DFT results

## Ni$_2$HfSrSb$_2$ (R3m, rhombohedral), +1% [1$\bar{1}$00] uniaxial strain
GGA-PBEsol results
⟨ε$_⊥$⟩: -0.343 %

## TiZrS$_3$Se (P3m1, trigonal), -1% [11$\bar{2}$0] uniaxial strain
r2SCAN+D3(BJ) results
⟨ε$_⊥$⟩: 0.193 %

## gamma-CuTi, -1% [001] uniaxial strain
GGA-PBE results
⟨ε$_⊥$⟩: 0.371 %

## CdK$_4$P$_2$ (R$\bar{3}$m, rhombohedral), -0.8% [11$\bar{2}$0] uniaxial strain
r²SCAN results
⟨ε$_⊥$⟩: 0.184 %

## Zn$_7$S$_2$Se$_5$ (R3m, rhombohedral), +1.5% [0001] uniaxial strain
GGA-PBE results
⟨ε$_⊥$⟩: -0.348 %

## Al$_3$CuNi$_2$ (P4mm, tetragonal), +1.6% [001] uniaxial strain
GGA-PBEsol results
⟨ε$_⊥$⟩: -0.546 %

## LaCrGe3 (P63/mmc), +3% uniaxial strain along [11-20]
GGA-PBE results
⟨ε$_⊥$⟩: -0.620 %

## CdAg$_3$ (P6$_3$/mmc, hexagonal), +1% [11$\bar{2}$0] uniaxial strain
GGA-PBEsol results
⟨ε$_⊥$⟩: -0.363 %